Computed values

crystal; case; theory; remark; log10 of the net rate per site in s⁻¹, ignoring competing reactions (150 °C); log10 of the net rate per site in s⁻¹, ignoring competing reactions (250 °C); log10 of the net rate per site in s⁻¹, ignoring competing reactions (350 °C); log10 of the net rate per site in s⁻¹, ignoring competing reactions (450 °C)
amorphous HfO2 with 6.7 OH/nm²; "reaction C11H19O2* + H2O → Hthd + OH* at a full inhibitor layer of 2,2,6,6-tetramethyl-3,5-heptanedione (enol) (bound by Hthd + OH* → C11H19O2* + H2O; 1.7 per nm²), supercell area 1.19 nm², p_gas = 10 Pa"; transition-state theory on HSE06-D3(BJ)//r2SCAN+rVV10; "r2SCAN+rVV10 missed its lab check on layers' densities and losses; crowded by its periodic images; one patch of a glass that a learned potential made"; -11.0; -8.7; -7.2; -6.0